DFT results

When Ag3SiP7 (P2_1/m) is calculated with HSE06@PBE, the theoretical band gap E_g is 1.0 eV.
When NbWMo2S8 (Pmm2) (-2% uniaxial deformation along [010]) is calculated with vdW-DF-C09, the theoretical band gap E_g is 0.0 eV.